First-principles data

Ge3Si3N8 (No. 166), neutral N vacancy (V_N) (next to 3 Ge and 1 Si), 28-atom cell, from the pure elements | GGA-PBE (remark: doubtful: it includes the strain energy of another functional's geometry) | formation energy: 3.3 eV
Si3C (No. 115), neutral Si vacancy (V_Si) (next to 4 Si), 32-atom cell, C-rich | GGA-PBE | formation energy: -0.4 eV
Al4Se3S (No. 156), neutral native Se interstitial (Se_i), 32-atom cell, from the pure elements | SevenNet-l3i5 (machine-learned potential) (remark: doubtful: it includes the strain energy of another functional's geometry) | formation energy: 0.4 eV
lanthanum orthotantalate (No. 15), neutral O vacancy (V_O) (4-fold site), 24-atom cell, from the pure elements | SevenNet-l3i5 (machine-learned potential) | formation energy: 6.5 eV
Al10MoNb (No. 148), neutral Mo-on-Al antisite (Mo_Al) (next to 9 Al and 3 Nb), 48-atom cell, from the pure elements | GGA-PBE | formation energy: 0.3 eV
Ta3B2 (P4/mbm), neutral B vacancy, 30-atom cell, B-rich | r²SCAN (remark: doubtful: it includes the strain energy of another functional's geometry) | formation energy: 3.6 eV
Li3Sb (Pm-3m), neutral Li-on-Sb antisite, 32-atom cell, Li-rich | revTPSS (remark: doubtful: it includes the strain energy of another functional's geometry) | formation energy: -1.4 eV
PtSnS2Se2 (No. 156), neutral O interstitial (O_i), 24-atom cell, from the pure elements | r²SCAN+D3(BJ)-ATM | formation energy: -0.8 eV
SnTiSe4 (No. 156), neutral Se-on-Ti antisite (Se_Ti), 24-atom cell, from the pure elements | SevenNet-l3i5+D3(BJ) (machine-learned potential) | formation energy: 3.7 eV
ZrTe2 (P-3m1), neutral Zr vacancy, 27-atom cell, Te-rich | LDA | formation energy: 1.7 eV
Sn2GeSiO8 (I-4), neutral Si-on-Sn antisite (4-fold site), 24-atom cell, from the pure elements | GGA-PBEsol | formation energy: -1.0 eV
MoW3S8 (No. 25), neutral Mo-on-W antisite (Mo_W) (site 1 of 3), 24-atom cell, from the pure elements | r²SCAN (remark: doubtful: it includes the strain energy of another functional's geometry) | formation energy: -0.2 eV
SnSi3 (No. 166), neutral Si vacancy (V_Si) (next to 3 Si and 1 Sn), 32-atom cell, Si-rich | GGA-PBEsol (remark: doubtful: a label or description may not fit the structure that was computed) | formation energy: 0.8 eV
MgZn2O3 (Cm), neutral Mg vacancy (site 1 of 2), 36-atom cell, from the pure elements | GGA-PBEsol | formation energy: 8.3 eV
NaBa6Sc (P-6m2), neutral Sc interstitial, 24-atom cell, from the pure elements | PET-OMAD-S (machine-learned potential) | formation energy: 1.4 eV
ferroelectric LiNbO3 (R3c), neutral Nb vacancy, 40-atom cell, from the pure elements | BLYP (remark: doubtful: it includes the strain energy of another functional's geometry) | formation energy: 16.6 eV